Computed values

With r²SCAN+rVV10, we obtain for PdS6Br2 [No. 2] a Bader partial charge averaged over Pd sites of 0.46 e, a Bader partial charge averaged over S sites of 0.05 e and a Bader partial charge averaged over Br sites of -0.39 e.
Calculations on In2Ga3As3S3 [No. 25] with HSE06 yield a computed band gap Eg of 1.7 eV.